Calculated properties

## Ca2Zn2Ga (C2/m, No. 12)
r2SCAN meta-GGA results
field gradient Vzz (Ga): 5.50 ×10²¹ V/m²
field gradient's asymmetry (Ga): 0.10
quadrupole coupling size (Ga): 22.7 MHz
highest NQR line (Ga): 11.4 MHz

## Cs2Au2Hg (C2/c)
r2SCAN meta-GGA results
field gradient Vzz (Cs): 6.09 ×10²¹ V/m²
field gradient's asymmetry (Cs): 0.75
quadrupole coupling size (Cs): 0.505 MHz
highest NQR line (Cs): 0.102 MHz

## Cd2ICl3 (C2/m, No. 12)
r2SCAN+rVV10 results
field gradient Vzz (I): -6.92 ×10²¹ V/m²
field gradient's asymmetry (I): 0.82
quadrupole coupling size (I): 115 MHz
highest NQR line (I): 31.3 MHz

## Zr4Nb2C3Bi3 (C2/c, No. 15)
r2SCAN meta-GGA results
field gradient Vzz (Nb): 5.08 ×10²¹ V/m²
field gradient's asymmetry (Nb): 0.12
quadrupole coupling size (Nb): 39.3 MHz
highest NQR line (Nb): 6.54 MHz

## Cr2NiPd6 (Fmmm)
r2SCAN meta-GGA results
field gradient Vzz (Cr): 1.87 ×10²¹ V/m²
field gradient's asymmetry (Cr): 0.16
quadrupole coupling size (Cr): 6.80 MHz
highest NQR line (Cr): 3.41 MHz
field gradient Vzz (Ni): -5.87 ×10²¹ V/m²
field gradient's asymmetry (Ni): 0.55

## MgRu6As4 (P-6m2, No. 187)
r2SCAN meta-GGA results
field gradient Vzz (Mg): -0.08 ×10²¹ V/m²
field gradient's asymmetry (Mg): 0.00
quadrupole coupling size (Mg): 0.370 MHz
highest NQR line (Mg): 0.111 MHz

## Sr2InGa3 (Cm, No. 8)
r2SCAN meta-GGA results
field gradient Vzz (In): -2.51 ×10²¹ V/m²
field gradient's asymmetry (In): 0.41
quadrupole coupling size (In): 46.8 MHz
highest NQR line (In): 7.70 MHz

## BaSrZnAl (R3m)
r2SCAN+rVV10 results
field gradient Vzz (Ba): -4.18 ×10²¹ V/m²
field gradient's asymmetry (Ba): 0.00
quadrupole coupling size (Ba): 23.8 MHz
highest NQR line (Ba): 11.9 MHz
field gradient Vzz (Sr): 1.60 ×10²¹ V/m²
field gradient's asymmetry (Sr): 0.00

## LaYBiAs (R3m, No. 160)
r2SCAN+rVV10 results
field gradient Vzz (La): 0.84 ×10²¹ V/m²
field gradient's asymmetry (La): 0.00
quadrupole coupling size (La): 4.16 MHz
highest NQR line (La): 0.892 MHz
field gradient Vzz (Y): -0.03 ×10²¹ V/m²
field gradient Vzz (Bi): -0.73 ×10²¹ V/m²

## Cu4AgAu5 (P4/mmm, No. 123)
r2SCAN meta-GGA results
field gradient Vzz (Ag): -2.16 ×10²¹ V/m²
field gradient's asymmetry (Ag): 0.00

## Sr2Rh4PtSn3 (P-4m2, No. 115)
r2SCAN meta-GGA results
field gradient Vzz (Sr): -1.32 ×10²¹ V/m²
field gradient's asymmetry (Sr): 0.22
quadrupole coupling size (Sr): 9.76 MHz
highest NQR line (Sr): 1.62 MHz

## CaLaY2 (P4mm)
r2SCAN meta-GGA results
field gradient Vzz (Ca): -0.58 ×10²¹ V/m²
field gradient's asymmetry (Ca): 0.00
quadrupole coupling size (Ca): 0.573 MHz
highest NQR line (Ca): 0.123 MHz
field gradient Vzz (La): -2.46 ×10²¹ V/m²
field gradient's asymmetry (La): 0.00

## Sr5In2N4 (Cmce, No. 64)
r2SCAN meta-GGA results
field gradient Vzz (In): 14.5 ×10²¹ V/m²
field gradient's asymmetry (In): 0.41
quadrupole coupling size (In): 271 MHz
highest NQR line (In): 44.5 MHz

## P2Se (C2/m, No. 12)
r2SCAN+rVV10 results
field gradient Vzz (Se): -51.3 ×10²¹ V/m²
field gradient's asymmetry (Se): 0.26

## K3Sc2InO6 (C2/m, No. 12)
r2SCAN meta-GGA results
field gradient Vzz (Sc): 2.71 ×10²¹ V/m²
field gradient's asymmetry (Sc): 0.01
quadrupole coupling size (Sc): 14.4 MHz
highest NQR line (Sc): 3.09 MHz
field gradient Vzz (In): 6.16 ×10²¹ V/m²
field gradient's asymmetry (In): 0.02

## NbWRh6 (P-6m2)
r2SCAN meta-GGA results
field gradient Vzz (Nb): -2.63 ×10²¹ V/m²
field gradient's asymmetry (Nb): 0.00
quadrupole coupling size (Nb): 20.3 MHz
highest NQR line (Nb): 3.39 MHz
field gradient Vzz (W): -5.96 ×10²¹ V/m²
field gradient's asymmetry (W): 0.00

## SrYSe2 (R-3m, No. 166)
r2SCAN+rVV10 results
field gradient Vzz (Se): -0.22 ×10²¹ V/m²
field gradient's asymmetry (Se): 0.00

## Mo2FeGaN (P4/mmm)
r2SCAN meta-GGA results
field gradient Vzz (Ga): -3.24 ×10²¹ V/m²
field gradient's asymmetry (Ga): 0.00
quadrupole coupling size (Ga): 13.4 MHz
highest NQR line (Ga): 6.69 MHz
field gradient Vzz (N): 2.10 ×10²¹ V/m²
field gradient's asymmetry (N): 0.00

## Fr3Ca2I2Cl5 (I4/mmm)
r2SCAN+rVV10 results
field gradient Vzz (Ca): 0.131 ×10²¹ V/m²
field gradient's asymmetry (Ca): 0.00
quadrupole coupling size (Ca): 0.129 MHz
highest NQR line (Ca): 0.028 MHz
field gradient Vzz (I): 7.95 ×10²¹ V/m²
field gradient's asymmetry (I): 0.00

## C12H13NO4 (P-1)
r2SCAN+rVV10 results
field gradient Vzz (N): -8.34 ×10²¹ V/m²
field gradient's asymmetry (N): 0.36
quadrupole coupling size (N): 4.12 MHz
highest NQR line (N): 3.47 MHz

## ScTaRh2Bi2 (Pmn21)
r2SCAN meta-GGA results
field gradient Vzz (Sc): 1.33 ×10²¹ V/m²
field gradient's asymmetry (Sc): 0.12
quadrupole coupling size (Sc): 7.09 MHz
highest NQR line (Sc): 1.52 MHz
field gradient Vzz (Ta): -2.58 ×10²¹ V/m²
field gradient's asymmetry (Ta): 0.90

## ZrNiAs (Pnma, No. 62)
r2SCAN meta-GGA results
field gradient Vzz (Zr): 2.82 ×10²¹ V/m²
field gradient's asymmetry (Zr): 0.55
quadrupole coupling size (Zr): 12.0 MHz
highest NQR line (Zr): 3.41 MHz
field gradient Vzz (Ni): 1.72 ×10²¹ V/m²
field gradient's asymmetry (Ni): 0.27

## RuRh2Pd2 (P-3m1, No. 164)
r2SCAN meta-GGA results
field gradient Vzz (Pd): -0.33 ×10²¹ V/m²
field gradient's asymmetry (Pd): 0.00
quadrupole coupling size (Pd): 5.21 MHz
highest NQR line (Pd): 1.56 MHz

## HfFe4Al8 (I4/mmm)
r2SCAN meta-GGA results
field gradient Vzz (Hf): 3.27 ×10²¹ V/m²
field gradient's asymmetry (Hf): 0.00
quadrupole coupling size (Hf): 266 MHz
highest NQR line (Hf): 57.1 MHz
field gradient Vzz (Fe): -2.87 ×10²¹ V/m²
field gradient's asymmetry (Fe): 0.26

## Ag2PdIrF8 (P-1, No. 2)
r2SCAN meta-GGA results
field gradient Vzz (Ag): 3.94 ×10²¹ V/m²
field gradient's asymmetry (Ag): 0.46

## Ca2InVO6 (P2_1/c, No. 14)
r2SCAN meta-GGA results
field gradient Vzz (Ca): -2.29 ×10²¹ V/m²
field gradient's asymmetry (Ca): 0.19
quadrupole coupling size (Ca): 2.26 MHz
highest NQR line (Ca): 0.482 MHz
field gradient Vzz (In): -2.00 ×10²¹ V/m²
field gradient's asymmetry (In): 0.39

## ScZn2Al (Cmcm, No. 63)
r2SCAN meta-GGA results
field gradient Vzz (Sc): 0.99 ×10²¹ V/m²
field gradient's asymmetry (Sc): 0.52
quadrupole coupling size (Sc): 5.29 MHz
highest NQR line (Sc): 1.10 MHz
field gradient Vzz (Zn): 3.36 ×10²¹ V/m²
field gradient's asymmetry (Zn): 0.66

## ZrSbSe4 (C2/m)
r2SCAN+rVV10 results
field gradient Vzz (Zr): -0.53 ×10²¹ V/m²
field gradient's asymmetry (Zr): 0.18
quadrupole coupling size (Zr): 2.28 MHz
highest NQR line (Zr): 0.678 MHz
field gradient Vzz (Sb): 4.36 ×10²¹ V/m²
field gradient's asymmetry (Sb): 0.21

## CmHI2 (R3m, No. 160)
r2SCAN+rVV10 results
field gradient Vzz (H): -0.38 ×10²¹ V/m²
field gradient's asymmetry (H): 0.02
quadrupole coupling size (H): 0.026 MHz
highest NQR line (H): 0.020 MHz

## scheelite TmVO4
r2SCAN meta-GGA results
field gradient Vzz (V): 5.48 ×10²¹ V/m²
field gradient's asymmetry (V): 0.00
quadrupole coupling size (V): 6.89 MHz
highest NQR line (V): 1.48 MHz
field gradient Vzz (O): 3.16 ×10²¹ V/m²
field gradient's asymmetry (O): 0.55

## Rb2Ce2Se5 (Cmce, No. 64)
r2SCAN+rVV10 results
field gradient Vzz (Rb): -4.09 ×10²¹ V/m²
field gradient's asymmetry (Rb): 0.64
quadrupole coupling size (Rb): 13.2 MHz
highest NQR line (Rb): 7.03 MHz

## Ra2CrNpO6 (Fm-3m)
r2SCAN+U results
field gradient Vzz (Ra): 1.32 ×10²¹ V/m²
field gradient's asymmetry (Ra): 0.00
field gradient Vzz (Cr): 0.123 ×10²¹ V/m²
field gradient's asymmetry (Cr): 0.00
quadrupole coupling size (Cr): 0.446 MHz
highest NQR line (Cr): 0.223 MHz